compound; space group; case; functional; electronic permittivity, as AMSET was given it
PaCoPb; F-43m; temperature: 900, bands: hse06, carriers: holes, doping: 19; perturbation theory (r²SCAN); 29.9
Hg4As3P5; P1, no. 1; -; perturbation theory (r²SCAN); 13.8
Te5S; C2; temperature: 300, bands: hse06, carriers: electrons, doping: 19; perturbation theory (r²SCAN); 21.2
CdTe2; Pbca, no. 61; temperature: 600, bands: hse06, carriers: electrons, doping: 19; perturbation theory (r²SCAN); 12.3
Sn2TeSe; P2_1/c, no. 14; temperature: 600, bands: hse06, carriers: electrons, doping: 19; perturbation theory (r²SCAN); 17.9
NaBaBi; P-62m; -; perturbation theory (r²SCAN); 9.5
Na2AgBi; Cmcm, no. 63; temperature: 600, bands: hse06, carriers: electrons, doping: 19; perturbation theory (r²SCAN); 12.9
Te2Se; P2_12_12, no. 18; temperature: 300, bands: hse06, carriers: holes, doping: 19; perturbation theory (r²SCAN); 10.4
beryllium arsenide; P4_2/nmc, no. 137; temperature: 900, bands: hse06, carriers: holes, doping: 19; perturbation theory (r²SCAN); 9.6
LuCuZnAsP; P3m1; temperature: 900, bands: hse06, carriers: electrons, doping: 19; perturbation theory (r²SCAN); 15.6
Ag2AuGe5P6; I-42m, no. 121; temperature: 900, bands: hse06, carriers: electrons, doping: 19; perturbation theory (r²SCAN); 17.4
Se2S; C2, no. 5; temperature: 600, bands: hse06, carriers: holes, doping: 19; perturbation theory (r²SCAN); 6.6
MgCd3Te8; R-3, no. 148; temperature: 900, bands: hse06, carriers: electrons, doping: 19; perturbation theory (r²SCAN); 11.6
GaGe2AsTe6; R3, no. 146; temperature: 600, bands: hse06, carriers: holes, doping: 19; perturbation theory (r²SCAN); 17.8
Cu4WO5; I-4, no. 82; temperature: 600, bands: hse06, carriers: holes, doping: 19; perturbation theory (r²SCAN+U); 5.7
cubic hafnium(IV) nitride; -; -; perturbation theory (r²SCAN); 10.1
TlAu2InTe4; I222, no. 23; temperature: 600, bands: hse06, carriers: holes, doping: 19; perturbation theory (r²SCAN); 10.7
strontium nickelate; C2/m, no. 12; temperature: 600, bands: hse06, carriers: electrons, doping: 19; perturbation theory (r²SCAN+U); 8.0
Cd8Te7Se; F-43m, no. 216; -; perturbation theory (r²SCAN); 7.4
ZnSb2; P2_1/c, no. 14; temperature: 600, bands: hse06, carriers: electrons, doping: 19; perturbation theory (r²SCAN); 13.9
Cd5Se4S; P3m1, no. 156; -; perturbation theory (r²SCAN); 6.2
Na2GaAlSn4; P2_1, no. 4; temperature: 900, bands: hse06, carriers: electrons, doping: 19; perturbation theory (r²SCAN); 19.4
CuTeCl5; P4/n, no. 85; -; perturbation theory (r²SCAN+U); 4.8
Ag2CdGeS4; P-42m, no. 111; temperature: 900, bands: hse06, carriers: holes, doping: 19; perturbation theory (r²SCAN); 6.5